DFT results

indium gallium oxide (amorphous, 1 In per 1 Ga), Ga atom (bonded to 4 O; to 5 O without the defect; 3.35 Å from the defect) at interstitial H (charge -1; as H on metal; nearest metals In at 1.8 Å, In at 2.1 Å, In at 3.1 Å, Ga at 3.3 Å and Ga at 3.3 Å)
functional: HSE06 on r2SCAN geometries
remark: such values missed their lab check; a learned potential made the glass; usually not the lowest form at this charge; includes a lasting rearrangement of the glass
⁷¹Ga quadrupole coupling C_Q (eQV_zz/h): -15.7 MHz

amorphous indium gallium zinc oxide with an atomic ratio of In:Ga:Zn = 2:3:1, Ga atom (bonded to 4 O; 2.32 Å from the defect) at interstitial H (charge -1; as a hydroxyl; nearest metals Ga at 2.3 Å, Ga at 2.4 Å, In at 2.7 Å, In at 2.8 Å and In at 3.0 Å)
functional: r2SCAN
remark: such values missed their lab check; a learned potential made the glass; metals trap two of the electrons, and in HSE06 such forms are almost never as stable as charge +1; includes a lasting rearrangement of the glass
⁷¹Ga quadrupole coupling C_Q (eQV_zz/h): 7.7 MHz
asymmetry parameter of the nuclear quadrupole interaction: 0.12

amorphous In-Ga-Zn oxide (In:Ga:Zn = 10:1:1), Ga atom (bonded to 5 O; 3.90 Å from the defect) at an O vacancy with one H 2.7 Å away (charge -1; as H on metal; the missing O was bonded to 3 In; the metals nearest to the vacant site are Ga at 1.6 Å, In at 2.1 Å, In at 2.1 Å, In at 2.2 Å and In at 3.9 Å)
functional: HSE06 on r2SCAN geometries
remark: such values missed their lab check; a learned potential made the glass; it may ionize in a larger cell; metals trap two of the electrons, and in HSE06 such forms are almost never as stable as charge +1
⁷¹Ga quadrupole coupling C_Q (eQV_zz/h): -23.6 MHz

gallium zinc oxide (amorphous, 5 Ga per 1 Zn), Ga atom (bonded to 4 O; 3.99 Å from the defect) at an O vacancy with one H 2.0 Å away (charge -1; as H on metal; the missing O was bonded to 3 Ga; the metals nearest to the vacant site are Ga at 1.2 Å, Ga at 1.5 Å, Ga at 2.9 Å, Ga at 3.3 Å and Ga at 3.5 Å)
functional: HSE06 on r2SCAN geometries
remark: such values missed their lab check; a learned potential made the glass; metals trap two of the electrons; includes a lasting rearrangement of the glass
⁷¹Ga quadrupole coupling C_Q (eQV_zz/h): 17.5 MHz

indium gallium oxide (amorphous, 1 In per 2 Ga), Ga atom (bonded to 5 O at 1.84 to 2.07 Å), defect-free, quenched sample 5
functional: HSE06 on r2SCAN geometries
remark: such values missed their lab check; a learned potential made the glass; the sign means little, as η is near 1
⁷¹Ga quadrupole coupling C_Q (eQV_zz/h): -15.8 MHz

amorphous Ga-Zn oxide (Ga:Zn = 1:1), Ga atom (bonded to 4 O; 3.93 Å from the defect) at interstitial H (charge -1; as H on metal; nearest metals Zn at 1.7 Å, Ga at 1.8 Å, Zn at 3.1 Å, Zn at 3.2 Å and Ga at 3.2 Å)
functional: LAK on r2SCAN geometries
remark: such values missed their lab check; a learned potential made the glass; usually not the lowest form at this charge
⁷¹Ga quadrupole coupling C_Q (eQV_zz/h): 23.3 MHz

amorphous indium gallium zinc oxide with an atomic ratio of In:Ga:Zn = 1:4:1, Ga atom (with a share of the trapped electrons; neighbours O at 1.97, 2.01 and 2.04 Å; nearest metal Zn at 2.90 Å; 1.65 Å from the defect) at an O vacancy with one H 3.1 Å away (charge -1; as H on metal; the missing O was bonded to 3 Ga; the metals nearest to the vacant site are Ga at 1.6 Å, Ga at 2.3 Å, Ga at 2.6 Å, Ga at 3.0 Å and Zn at 3.2 Å)
functional: LAK on r2SCAN geometries
remark: such values missed their lab check; a learned potential made the glass; it may ionize in a larger cell; metals trap two of the electrons, and in HSE06 such forms are almost never as stable as charge +1; includes a lasting rearrangement of the glass
⁷¹Ga quadrupole coupling C_Q (eQV_zz/h): -22.7 MHz
asymmetry parameter of the nuclear quadrupole interaction: 0.08

amorphous In-Ga oxide (In:Ga = 2:1), Ga atom (bonded to 4 O; 3.82 Å from the defect) at an O vacancy (charge +2; the missing O was bonded to 3 In; nearest metals In at 1.8 Å, In at 2.1 Å, In at 2.5 Å, In at 3.3 Å and Ga at 3.3 Å)
functional: r2SCAN
remark: such values missed their lab check; a learned potential made the glass; includes a lasting rearrangement of the glass
⁷¹Ga quadrupole coupling C_Q (eQV_zz/h): 26.9 MHz
asymmetry parameter of the nuclear quadrupole interaction: 0.65

indium gallium oxide (amorphous, 1 In per 5 Ga), Ga atom (bonded to 4 O; to 5 O without the defect; 2.14 Å from the defect) at an O vacancy with two H 3.9 and 4.1 Å away (charge 0; as two H on metals; the missing O was bonded to 3 Ga; the metals nearest to the vacant site are Ga at 2.1 Å, Ga at 2.1 Å, Ga at 2.8 Å, Ga at 2.9 Å and Ga at 2.9 Å)
functional: LAK on r2SCAN geometries
remark: such values missed their lab check; a learned potential made the glass; includes a lasting rearrangement of the glass
⁷¹Ga quadrupole coupling C_Q (eQV_zz/h): -20.3 MHz

gallium zinc oxide (amorphous, 2 Ga per 1 Zn), Ga atom (bonded to 4 O; 3.72 Å from the defect) at an O vacancy (charge 0; the missing O was bonded to 3 Ga; nearest metals Ga at 1.4 Å, Ga at 1.5 Å, Ga at 2.8 Å, Ga at 3.4 Å and Ga at 3.6 Å)
functional: r2SCAN
remark: such values missed their lab check; a learned potential made the glass; includes a lasting rearrangement of the glass
⁷¹Ga quadrupole coupling C_Q (eQV_zz/h): 14.4 MHz
asymmetry parameter of the nuclear quadrupole interaction: 0.58

amorphous In-Ga-Zn oxide (In:Ga:Zn = 1:2:1), Ga atom (bonded to 4 O at 1.82 to 1.91 Å), defect-free, quenched sample 8
functional: HSE06 on r2SCAN geometries
remark: such values missed their lab check; a learned potential made the glass; the sign means little, as η is near 1
⁷¹Ga quadrupole coupling C_Q (eQV_zz/h): -10.2 MHz

Ga2O3 in the amorphous state, Ga atom (neighbours O at 1.86, 1.88, 1.95 and 2.17 Å; H at 1.67 Å; nearest metal Ga at 2.94 Å; 1.67 Å from the defect) at an O vacancy holding one H (charge -1; as H on metal; the missing O was bonded to 3 Ga; nearest metals Ga at 1.9 Å, Ga at 2.0 Å, Ga at 2.2 Å, Ga at 3.0 Å and Ga at 3.2 Å)
functional: HSE06 on r2SCAN geometries
remark: such values missed their lab check; a learned potential made the glass; metals trap two of the electrons
⁷¹Ga quadrupole coupling C_Q (eQV_zz/h): -15.6 MHz
asymmetry parameter of the nuclear quadrupole interaction: 0.67

amorphous indium gallium zinc oxide with an atomic ratio of In:Ga:Zn = 1:1:2, Ga atom (bonded to 4 O; 3.67 Å from the defect) at interstitial H (charge -1; as H on metal; nearest metals Zn at 1.8 Å, Zn at 1.8 Å, Zn at 2.5 Å, Zn at 2.7 Å and In at 3.0 Å)
functional: r2SCAN
remark: such values missed their lab check; a learned potential made the glass; usually not the lowest form at this charge
⁷¹Ga quadrupole coupling C_Q (eQV_zz/h): 16.0 MHz
asymmetry parameter of the nuclear quadrupole interaction: 0.37

amorphous Ga-Zn oxide (Ga:Zn = 1:2), Ga atom (with a share of the trapped electrons; neighbours O at 1.86, 1.89 and 1.94 Å; nearest metal Ga at 2.47 Å; 3.79 Å from the defect) at interstitial H (charge -1; as a hydroxyl; nearest metals Zn at 2.4 Å, Zn at 2.5 Å, Ga at 2.6 Å, Zn at 2.7 Å and Ga at 3.2 Å)
functional: LAK on r2SCAN geometries
remark: such values missed their lab check; a learned potential made the glass; the structure isn't a minimum in HSE06; metals trap two of the electrons, and in HSE06 such forms are almost never as stable as charge +1; includes a lasting rearrangement of the glass
⁷¹Ga quadrupole coupling C_Q (eQV_zz/h): -22.3 MHz
asymmetry parameter of the nuclear quadrupole interaction: 0.23

InGaZnO4 in the amorphous state, Ga atom (bonded to 4 O; 3.63 Å from the defect) at an O vacancy with one H 2.3 Å away (charge -1; as H on metal; the missing O was bonded to 1 In and 2 Ga; the metals nearest to the vacant site are Ga at 1.5 Å, Zn at 1.6 Å, Zn at 2.3 Å, Ga at 2.5 Å and Ga at 3.0 Å)
functional: LAK on r2SCAN geometries
remark: such values missed their lab check; a learned potential made the glass; metals trap two of the electrons, and in HSE06 such forms are almost never as stable as charge +1
⁷¹Ga quadrupole coupling C_Q (eQV_zz/h): 16.1 MHz

amorphous In-Ga-Zn oxide (In:Ga:Zn = 1:3:2), Ga atom (bonded to 4 O; 3.15 Å from the defect) at an O vacancy holding one H (charge +1; as H on metal; the missing O was bonded to 2 Ga and 1 Zn; nearest metals Ga at 1.8 Å, Zn at 2.0 Å, Ga at 2.8 Å, Zn at 3.3 Å and Ga at 3.5 Å)
functional: HSE06 on r2SCAN geometries
remark: such values missed their lab check; a learned potential made the glass; includes a lasting rearrangement of the glass
⁷¹Ga quadrupole coupling C_Q (eQV_zz/h): 14.2 MHz